formula	space group	system	theory	remark	result
Th2TaVN6(112) surface	P21/c, no. 14	-	DFT (r2SCAN)	-	surface energy γ 1.31 J m⁻²
Sr3IrO6	R-3c	ion: Cu, by: interstitial, charge: 2, directions: 1	a search for hops corrected in HSE06 (with a learned potential, which alone relaxed some or all structures)	here with no correction for the supercell's size	migration barrier for interstitial Cu²⁺ along the easiest path, by HSE06 3.60 eV
KNdTe2	R-3m, no. 166	-	hybrid DFT (HSE06)	-	crystallographic density Dx 4.81 g/cm3
Mn7Ni5Al4(100) surface	P-43m, no. 215	-	DFT (r2SCAN)	-	surface energy γ 1.82 J m⁻²